{"formula": "ligand-exchange intermediate for HfI₄(g) + BCl₃(g) → HfClI₃(g) + BCl₂I(g)", "case": "S = 0, new bonds formed and old bonds not yet broken", "xc": "ωB97X-D3(BJ)", "Hf-I distance (bond that the reaction breaks) [Å]": 2.95, "Hf-I Mayer bond order (bond that the reaction breaks)": 0.56, "B-Cl distance (bond that the reaction breaks) [Å]": 1.88, "B-Cl Mayer bond order (bond that the reaction breaks)": 0.96, "Hf-Cl distance (bond that the reaction forms) [Å]": 2.69, "Hf-Cl Mayer bond order (bond that the reaction forms)": 0.42}